GGA-PBEsol predicts that rutile magnesium fluoride (0 0 1) (P4_2/mnm, No. 136) (slab thickness = 7.6 Å) has an average nearest-neighbor distance ⟨d_NN⟩ of 1.924 Å, a geometric slab thickness excluding atomic radii of 6.207 Å and a minimum distance between any two atoms of 1.883 Å.